DFT results

Ca2LaMn2O7 in Cmcm by r2SCAN => volume 11.8 Å³ per atom
Ba₃Al₂SnSi(011) surface in Imm2, no. 44, Ba termination above Ba and Sn by r2SCAN => work function 2.53 eV